DFT results

According to PBEsol+DMFT, the (10-10) surface of HfTiGe (P-62m) (film thickness 6.1 Å) has a largest paramagnetic-state d-shell local moment at long times of 0.530 μ_B, a largest equal-time local magnetic moment of any d shell of 1.713 μ_B and a quasiparticle mass renormalisation of 1.283. According to PBEsol+DMFT, HfZr2TiN4 (P4mm) has a largest paramagnetic-state d-shell local moment at long times of 0.149 μ_B and a largest equal-time local magnetic moment of any d shell of 1.438 μ_B. According to PBEsol+DMFT, a substitutional Li dopant in face-centered cubic palladium (1 in every 27 substituted) has a largest paramagnetic-state d-shell local moment at long times of 0.140 μ_B and a largest equal-time local magnetic moment of any d shell of 0.738 μ_B. According to PBEsol+DMFT, a two-dimensional crystal of TaV3Te8 (R-3m) (1 monolayer) has a largest paramagnetic-state d-shell local moment at long times of 1.392 μ_B, a largest equal-time local magnetic moment of any d shell of 2.267 μ_B and a quasiparticle mass renormalisation of 2.467. At the PBEsol+DMFT level, NiV2F12 (P-1) shows a largest paramagnetic-state d-shell local moment at long times of 1.892 μ_B and a largest equal-time local magnetic moment of any d shell of 1.922 μ_B. According to PBEsol+DMFT, Hg substituting for Li in Li2CrO2F (P-3m1) (1 in 8) (remark: not the ground state) has a largest paramagnetic-state d-shell local moment at long times of 2.982 μ_B and a largest equal-time local magnetic moment of any d shell of 3.139 μ_B. According to PBEsol+DMFT, the (110) surface of Co2P2O7 (C2/m) (10.0 Å film) has a largest paramagnetic-state d-shell local moment at long times of 2.943 μ_B and a largest equal-time local magnetic moment of any d shell of 2.955 μ_B. At the PBEsol+DMFT level, Fe incorporated on the Pt sublattice (next to 3 Pt and 3 Te) in mitrofanovite Pt3Te4 (1 in every 12 substituted) shows a largest paramagnetic-state d-shell local moment at long times of 2.505 μ_B and a largest equal-time local magnetic moment of any d shell of 2.723 μ_B. According to PBEsol+DMFT, Ba3Nb2O7 (I4/mmm) has a largest paramagnetic-state d-shell local moment at long times of 0.209 μ_B and a largest equal-time local magnetic moment of any d shell of 1.486 μ_B. According to PBEsol+DMFT, a neutral Sr vacancy in Sr2RuFeO6 (C2/m) (40 atoms/cell) has a largest paramagnetic-state d-shell local moment at long times of 4.368 μ_B and a largest equal-time local magnetic moment of any d shell of 4.445 μ_B. At the PBEsol+DMFT level, CV2 (P-3m1) shows a largest paramagnetic-state d-shell local moment at long times of 0.107 μ_B, a largest equal-time local magnetic moment of any d shell of 1.771 μ_B and a quasiparticle mass renormalisation of 1.206. At the PBEsol+DMFT level, MnPtSe4 (P2/m) shows a largest paramagnetic-state d-shell local moment at long times of 3.513 μ_B and a largest equal-time local magnetic moment of any d shell of 3.709 μ_B. According to PBEsol+DMFT, Ge incorporated on the Nb sublattice in cubic perovskite BaNbO3 (Ge doping level: 25%) has a largest paramagnetic-state d-shell local moment at long times of 0.343 μ_B and a largest equal-time local magnetic moment of any d shell of 1.500 μ_B. According to PBEsol+DMFT, Ba2TiMoO6 (I4/mmm) has a largest paramagnetic-state d-shell local moment at long times of 1.347 μ_B and a largest equal-time local magnetic moment of any d shell of 1.995 μ_B. At the PBEsol+DMFT level, W incorporated on the Ti sublattice in TiFe4Au (F-43m) (1 in every 4 substituted) shows a largest paramagnetic-state d-shell local moment at long times of 1.587 μ_B and a largest equal-time local magnetic moment of any d shell of 2.275 μ_B. At the PBEsol+DMFT level, a substitutional Co dopant in fcc iron (Fm-3m) (Co doping level: 12.5%) shows a largest paramagnetic-state d-shell local moment at long times of 1.658 μ_B and a largest equal-time local magnetic moment of any d shell of 2.350 μ_B. At the PBEsol+DMFT level, RuIrO4 (I41md) shows a largest paramagnetic-state d-shell local moment at long times of 0.349 μ_B and a largest equal-time local magnetic moment of any d shell of 1.498 μ_B. According to PBEsol+DMFT, Co9Se8 (I4/mmm) has a largest paramagnetic-state d-shell local moment at long times of 0.174 μ_B and a largest equal-time local magnetic moment of any d shell of 1.459 μ_B. At the PBEsol+DMFT level, a two-dimensional crystal of RuInI6 (C2) (1 monolayer) shows a largest paramagnetic-state d-shell local moment at long times of 0.909 μ_B and a largest equal-time local magnetic moment of any d shell of 1.526 μ_B. According to PBEsol+DMFT, a neutral Mn vacancy in K4MnBr6 (R-3c) (44 atoms/cell) has a largest paramagnetic-state d-shell local moment at long times of 4.865 μ_B and a largest equal-time local magnetic moment of any d shell of 4.878 μ_B. According to PBEsol+DMFT, a neutral Sb vacancy in MnNi5Sb (P4/mmm) (28 atoms/cell) has a largest paramagnetic-state d-shell local moment at long times of 3.468 μ_B and a largest equal-time local magnetic moment of any d shell of 3.643 μ_B. At the PBEsol+DMFT level, YFeGe2 (R-3m) (remark: not the ground state) shows a largest paramagnetic-state d-shell local moment at long times of 0.647 μ_B, a largest equal-time local magnetic moment of any d shell of 1.844 μ_B and a quasiparticle mass renormalisation of 1.618. According to PBEsol+DMFT, ScMnF5 (C2/c) has a largest paramagnetic-state d-shell local moment at long times of 4.914 μ_B and a largest equal-time local magnetic moment of any d shell of 4.923 μ_B. According to PBEsol+DMFT, Zn incorporated on the Co sublattice in Sc2Co3Pt (R-3m) (Zn doping level: 8.33%) has a largest paramagnetic-state d-shell local moment at long times of 0.371 μ_B and a largest equal-time local magnetic moment of any d shell of 1.487 μ_B.